First-principles data

We ran PET-OMat-S (machine-learned potential) on neutral H_i in tetragonal CrSi2 in I4/mmm (27-atom cell, Cr-rich) and found that its energy of formation is 1.20 eV.
We ran DFT (LDA) on a neutral O interstitial in HfZrO4 in I41/a (24-atom cell, from the pure elements) (remark: doubtful: it includes the strain energy of another functional's geometry) and found that its energy of formation is 1.23 eV.
When a neutral B-on-Cu antisite in CuBS2 in I-42d (32-atom cell, from the pure elements) is calculated with DFT (r2SCAN), the energy of formation is 4.72 eV.
When neutral V_Cu in α-AlCuCl4 (24-atom cell, from the pure elements) is calculated with DFT (PBEsol), the energy of formation is 0.54 eV.
We ran revTPSS on a neutral O interstitial in wurtzite MgO in P63mc (36-atom cell, Mg-rich) (remark: doubtful: it includes the strain energy of another functional's geometry) and found that its energy of formation is 6.83 eV.
When neutral V_C in tetragonal LaBC in I4mm (24-atom cell, from the pure elements) is calculated with MACE-MPA-0 (machine-learned potential), the energy of formation is 0.67 eV.
We ran DFT (PBEsol) on neutral V_Hf in orthorhombic Ti2ZrHfN4 in Pmm2 (32-atom cell, from the pure elements) and found that its energy of formation is 4.13 eV.
When neutral V_C (next to 6 Hf) in rhombohedral TaHfC2 in R-3m (32-atom cell, from the pure elements) is calculated with SCAN (remark: doubtful: it includes the strain energy of another functional's geometry), the energy of formation is 1.87 eV.
We ran PET-OMAD-S+D3(BJ) (machine-learned potential) on neutral C_i in novgorodovaite (CaCH2O3Cl) (32-atom cell, from the pure elements) and found that its energy of formation is 4.31 eV.
When a neutral P vacancy in zinc-blende AlP in F-43m (54-atom cell, Al-rich) is calculated with PET-OMat-S (machine-learned potential), the energy of formation is 2.58 eV.
We ran DFT (LDA) on neutral V_S (site 1 of 3) in trigonal SnZrS3Se in P3m1 (24-atom cell, from the pure elements) (remark: doubtful: it includes the strain energy of another functional's geometry) and found that its energy of formation is 1.93 eV.
We ran DFT (PBEsol) on a neutral Nb vacancy in beta-Nb2N in P-31m (27-atom cell, Nb-rich) and found that its energy of formation is 3.25 eV.
We ran MS2 on a neutral Ga interstitial in LiGaS2 in R3m (28-atom cell, from the pure elements) (remark: doubtful: it includes the strain energy of another functional's geometry) and found that its energy of formation is 1.48 eV.
We ran DFT (r2SCAN) on neutral V_Ge (next to 3 Ge and 1 Si) in trigonal Ge2SiC in P3m1 (32-atom cell, from the pure elements) and found that its energy of formation is -0.41 eV.
When neutral In_Ga (site 1 of 2) in monoclinic AlGa2In2P5 in Cm (30-atom cell, from the pure elements) is calculated with DFT (PBE) (remark: doubtful: it includes the strain energy of another functional's geometry), the energy of formation is 0.52 eV.
We ran DFT (PBEsol) on neutral Ti_i in hexagonal AgTi3 in P63/mmc (24-atom cell, Ag-rich) and found that its energy of formation is 0.67 eV.
When neutral V_Si (next to 4 C) in trigonal GeSi3C3Sn in P3m1 (32-atom cell, from the pure elements) is calculated with DFT (r2SCAN), the energy of formation is 4.20 eV.
We ran MACE-MPA-0 (machine-learned potential) on neutral V_Al in tetragonal AlCo2La2As in P4mm (24-atom cell, from the pure elements) and found that its energy of formation is 1.95 eV.
We ran MACE-MPA-0 (machine-learned potential) on neutral V_Ge in hexagonal Ge3Si3N8 in P-6 (28-atom cell, from the pure elements) and found that its energy of formation is 9.25 eV.
We ran DFT (LDA) on neutral Si_Ge in monoclinic Si2GeO6 in C2 (36-atom cell, from the pure elements) (remark: doubtful: it includes the strain energy of another functional's geometry) and found that its energy of formation is -3.88 eV.
When neutral V_Si in beta-cristobalite SiO2 in I-42d (24-atom cell, O-rich) is calculated with DFT (r2SCAN), the energy of formation is 7.30 eV.
We ran PET-OMat-S (machine-learned potential) on neutral Sb_Cd (4-fold site) in trigonal Cd2SrPSb in P3m1 (30-atom cell, from the pure elements) and found that its energy of formation is 1.40 eV.
When neutral V_Si (site 7 of 8) in rhombohedral GeSi4 in R3m (30-atom cell, Ge-rich) is calculated with DFT (PBEsol), the energy of formation is 3.47 eV.
We ran DFT (PBEsol) on a neutral N vacancy (next to 4 Ge) in Ge5SiN8 in F-43m (28-atom cell, from the pure elements) and found that its energy of formation is 2.36 eV.
When a neutral K vacancy (10-fold site) in K4ZnP2 in R-3m (under +1% of biaxial strain in the (0001) plane, 28-atom cell, from the pure elements) is calculated with DFT (PBEsol), the energy of formation is 1.76 eV.
We ran DFT (PBEsol) on neutral V_In (site 2 of 2) in tetragonal Al2GaIn3Sb6 in P-4m2 (24-atom cell, from the pure elements) and found that its energy of formation is 2.34 eV.
When neutral V_Ti in hexagonal TiN in P63/mmc (48-atom cell, N-rich) is calculated with DFT (r2SCAN) (remark: doubtful: it includes the strain energy of another functional's geometry), the energy of formation is 0.52 eV.
When neutral V_Ti in orthorhombic TiSi in Cmmm (32-atom cell, Ti-rich) is calculated with PET-OMAD-S (machine-learned potential), the energy of formation is 1.20 eV.
When neutral V_Ir in orthorhombic Ir2TiWO8 in Immm (24-atom cell, from the pure elements) is calculated with DFT (r2SCAN), the energy of formation is 1.21 eV.
We ran DFT (r2SCAN) on a neutral O vacancy (5-fold site) in Ba2CoO4 in Pnma (28-atom cell, from the pure elements) (remark: not the ground state) and found that its energy of formation is 2.44 eV.
When neutral Hf_Ge in monoclinic TiHfGeSi3 in C2 (36-atom cell, from the pure elements) is calculated with PET-OMat-S (machine-learned potential), the energy of formation is 0.84 eV.
When neutral Mo_Zr in hexagonal MoZrS4 in P-6m2 (24-atom cell, from the pure elements) is calculated with PBE+D3(BJ), the energy of formation is 1.71 eV.